Computed values

Si adatom on the Mo(110) surface with an initial C areal density of 12.5 nm⁻², cell cross-section 1.12 nm^2
functional: RPBE//rev-vdW-DF2
remark: the same calculation in rev-vdW-DF2 missed its lab check on clean surfaces; the surface itself rearranges; the layer rearranges into a lower form than its reference; the layer has a lower arrangement that the search missed; may include a further rebuilding of the surface
formation energy ΔEf with respect to gaseous SiH4 and H2: -1.51 eV
E_ads − E_ads(clean surface), positive if weaker: -0.62 eV

adsorbed cyclo-C(CH2CH3)(O)CHCCHCHCH on the (0001) surface of ruthenium
functional: RPBE//rev-vdW-DF2
remark: the same calculation in rev-vdW-DF2 missed its lab check
formation energy relative to CH4(g), H2O(g) and H2(g): 9.81 eV

N_O in a-InGaZnO4, O site, original bond lengths 1.91 Å (Zn) and 2.09, 2.18, 2.27 Å (In), Fermi energy at the CBM, relative to ½N2 and ½O2
functional: DFT-HSE06
remark: a learned potential made the glass; not checked against measurements, and a related check on crystals missed; one site in one model
charged-state formation energy (q = +1): 6.62 eV
charged-state formation energy (q = -1): 3.64 eV

adsorbed CH2CHCH2 on Al/Co-terminated CoAl(110)
functional: rev-vdW-DF2
remark: this method missed its lab check
formation energy ΔEf with respect to gaseous CH4 and H2: 1.96 eV

fluorine substituting for oxygen in amorphous indium zinc oxide with In:Zn = 1:1, O site initially coordinated by four In (2.10, 2.14, 2.17, 2.18 Å), Fermi level at the CBM, chemical potentials from ½F2 and ½O2
functional: DD-PBE0
remark: a learned potential made the glass; not checked against measurements; one site in one model
charged-state formation energy (q = +1): -0.78 eV
charged-state formation energy (q = -1): 1.11 eV

Co(CO)(NO) adsorbate on CoSi2(111), Si-terminated
functional: rev-vdW-DF2
remark: this method missed its lab check
E_f [Co(s)/CH4(g)/H2O(g)/NH3(g)/H2(g) references]: 3.07 eV

Ni(CH2CHCH)Cp adsorbed on Ni/Si-terminated NiSi(111)
functional: r2SCAN+rVV10//rev-vdW-DF2
remark: the same calculation in rev-vdW-DF2 missed its lab check
energy of formation from Ni(s), CH4(g) and H2(g): 7.68 eV

SiN(C(CH3)(NCH3))(CH3) adsorbed on Si-terminated IrSi(011) (axes b < a < c)
functional: optB88-vdW//rev-vdW-DF2
remark: the same calculation in rev-vdW-DF2 missed its lab check
energy of formation from CH4(g), NH3(g), SiH4(g) and H2(g): 1.41 eV

CH adsorbed on Rh(111) already carrying 4.0 N adatoms per square nanometre, cell cross-section 1.01 nm^2
functional: RPBE//rev-vdW-DF2
remark: the same calculation in rev-vdW-DF2 missed its lab check on clean surfaces
formation energy ΔEf with respect to gaseous CH4 and H2: 1.29 eV
E_ads − E_ads(clean surface), positive if weaker: 0.27 eV

adsorbed cyclo-SiSiSi on the (111) surface of iridium
functional: r2SCAN+rVV10//rev-vdW-DF2
remark: the same calculation in rev-vdW-DF2 missed its lab check; an adsorbate's atoms are at most weakly bonded to each other
formation energy ΔEf with respect to gaseous SiH4 and H2: -4.65 eV

adsorbed OH on Si/Ti-terminated Ti5Si3(0001)
functional: RPBE//rev-vdW-DF2
remark: the same calculation in rev-vdW-DF2 missed its lab check; its magnetic state may differ from rev-vdW-DF2's; the program warned about an electronic state
formation energy ΔEf with respect to gaseous H2O and H2: -1.77 eV

CH3C(CH2)NC(CH3)NC(CH2)CH3 on δ-Ni2Si(100), Ni-terminated, in the b < a < c axis setting
functional: r2SCAN+rVV10//rev-vdW-DF2
remark: the same calculation in rev-vdW-DF2 missed its lab check
formation energy relative to CH4(g), NH3(g) and H2(g): 7.04 eV